Computed values

At the r2SCAN+rVV10 level, the reaction Ge (adatom) + Si (top layer) → Ge (top layer) + Si (adatom) (an adatom's exchange into the top layer) on clean (001) surface of silicon with 2×1 periodicity (in-plane supercell area 2.36 nm²) (remark: not checked against measurements; a bare dimer is flat rather than buckled in some state; a structure isn't fully relaxed; its electronic state is in doubt; the path was followed in a higher electronic state) shows an activation energy of 0.90 eV and a reverse activation energy of 0.26 eV.
According to HSE06-D3(BJ)//r2SCAN+rVV10 with a ωB97M-V cluster correction, the etch step (*C)SiH3 + H(g) → *C• + SiH4(g) (H• breaking the last Si-C back bond, from the Si side; once the site has reacted with 2 H2) on hydrogen-terminated 4H-SiC(0001) with one Si-H bond per top-layer Si atom (A_cell = 0.98 nm²) (remark: r2SCAN+rVV10 missed its lab check on barriers; a lower path may exist; on the hexagonally stacked one of this polytype's two terraces; other bonds change too; semilocal DFT tends to lower or remove radicals' barriers) has a forward barrier from the adsorbed state of 0.38 eV, an E(TS) − E(separated reactants) of 0.43 eV and a ΔE_overall (maximum of later-state minus earlier-state energy, incl. desorption) of 0.43 eV.
At the r2SCAN+rVV10 level, the reaction C3H9OSi* + H* → C3H10OSi at a full inhibitor layer of (dimethylamino)trimethylsilane (bound by SiMe3(NMe2) + H* → SiC3H9* + C2H7N; 2.7 per nm²) on model native oxide of Mo: a-MoO3, 4.1 OH nm⁻² (in-plane cell area 1.46 nm²) (remark: this method missed its lab check on layers' densities and losses; an approximate top, which may be no true saddle; one patch of a glass that a learned potential made) shows an activation barrier of 1.09 eV.
According to RPBE//r2SCAN+rVV10, the reaction C5H7O2* + H2 → Hacac + H* at a full inhibitor layer of acetylacetone (enol) (bound by Hacac → C5H7O2* + ½ H2; 3.4 per nm²) on clean TiN(100) surface (in-plane cell area 1.78 nm²) (remark: r2SCAN+rVV10 missed its lab check on layers' densities and losses) has an activation energy Ea referenced to the adsorbed state of 1.43 eV, an apparent barrier (transition state vs. separated reactants) of 1.65 eV, a reaction energy with the products still adsorbed, referenced to the separated reactants of 1.68 eV, an E(separated products) − E(separated reactants) of -0.13 eV and a desorption energy E_des of the gas-phase product of -1.80 eV.
According to r2SCAN on r2SCAN+rVV10 geometries, the reaction Si-H + HF → Si-F + H2 of one molecule with one Si-H bond in hydrogenated amorphous silicon carbonitride (SiCN:H) with 21% H (modelled as Si46N32C26H28) (at the bond with the lowest transition state found) (remark: barely checked against measurements; the glass is a bond-switching model; this glass's gap and easiest reactions may be those of defects; probably about 0.2 eV too low, to judge by coupled cluster on molecules; a higher saddle may lie on the way) has a barrier to reaction from the molecule's energetically most favourable state beside the bond of 0.73 eV.
According to r2SCAN+rVV10, the reaction Hf(NMe2)4 → C8H23HfN4* + H* (by C-H scission, on the surface's metal atoms; Hf(NMe2)4 = tetrakis(dimethylamido)hafnium) on Mo(110) + (2×1)-O(3-fold hollow) at θ = 1/2 (in-plane cell area 1.12 nm²) (remark: this method missed its lab check on barriers; a lower path may exist; crowded by its periodic images; other bonds change too; the adsorbed molecule has a nearly broken bond) has an activation energy Ea referenced to the adsorbed state of 0.81 eV.
At the RPBE//r2SCAN+rVV10 level, the ligand transfer F* + AlCl(CH3)2 → Cl* + AlF(CH3)2, which hands Cl to a top Hf atom (originally bonded to 5 F and 3 O) on fluorinated (-111) facet of m-HfO2 carrying 18.3 F per square nanometre (1.31 nm² slab cell) (remark: r2SCAN+rVV10 missed its lab check on barriers; a lower path may exist; the starting site has a lower form; the surface is metastable, as it has a lower form) shows an activation energy Ea, referenced to the adsorbed state of 0.92 eV, an energy of the transition state relative to the isolated reactants of 0.93 eV and a barrier for the reverse step, starting from the adsorbed products of 0.34 eV.
At the rev-vdW-DF2//r2SCAN+rVV10 level, the reaction SiMe2(NMe2)2 → SiMe2(NMe2)* + NMe2* (SiMe2(NMe2)2 = bis(dimethylamino)dimethylsilane) on bare W(110) (1.13 nm² cell) (remark: r2SCAN+rVV10 missed its lab check on barriers; crowded by its periodic images) shows an activation energy Ea referenced to the adsorbed state of 0.21 eV and an apparent barrier (transition state vs. separated reactants) of -1.39 eV.
According to HSE06-D3(BJ)//r2SCAN+rVV10, the reaction Hhfac → hfac* + H* (by O-H scission, opening one of the surface's Si-O bonds; Hhfac = hexafluoroacetylacetone (enol)) on methyl-terminated amorphous SiO2 with residual OH (2.8 Si-CH3 and 1.4 OH per nm²), a model of SiOCH (in-plane cell area 1.45 nm²) (remark: r2SCAN+rVV10 missed its lab check on barriers; one patch of a glass that a learned potential made; the slab may have a lower form) has an activation energy Ea referenced to the adsorbed state of 1.92 eV and an apparent barrier (transition state vs. separated reactants) of 1.13 eV.
According to RPBE//r2SCAN+rVV10, the reaction NH2* + H* → NH3(g) (recombinative desorption) at two neighbouring top atoms (Al-NH2 and Ga-H) on otherwise H-terminated GaN(0001) (three-quarters of the surface atoms H-terminated, A = 1.05 nm² per cell) (remark: r2SCAN+rVV10 missed its lab check on barriers) has an activation energy of 1.25 eV, a ΔE‡_rev (adsorbed products) of 0.47 eV and a ΔE‡_overall, largest rise from any state to a subsequent one, desorption step included of 2.26 eV.
At the ωB97M-V//r2SCAN+rVV10 level, the reaction O-H* + PCl3 → O-PCl2* + HCl on OH-terminated amorphous Al2O3 (7.2 OH nm⁻²) (in-plane cell area 1.11 nm²) (remark: r2SCAN+rVV10 missed its lab check on barriers; a lower path may exist; includes a surface proton's move; one patch of a glass that a learned potential made; other bonds change too; the slab has a lower form) shows an activation energy Ea referenced to the adsorbed state of 0.89 eV.
At the HSE06-D3(BJ)//r2SCAN+rVV10 level, the reaction Te (adatom) + Ge (top layer) → Te (top layer) + Ge (adatom) (an adatom's exchange into the top layer) on clean Si(001)-2×1, with its top layer of Ge (2.36 nm² cell) (remark: not checked against measurements) shows an activation energy of 0.94 eV, a reverse activation energy of 1.27 eV and an energetic span δE, max(Ej − Ei) with state j after state i of 1.04 eV.